Sc3ZrIr (space group C2/m, no. 12) / DFT-r2SCAN / Sc 3d orbital occupancy per atom 1.8 / occupied Sc 3d band centre relative to E_F -1.68 eV / Zr 4d orbital occupancy per atom 3.3 / occupied Zr 4d band centre relative to E_F -1.00 eV / Ir 5d orbital occupancy per atom 8.1 / occupied Ir 5d band centre relative to E_F -3.09 eV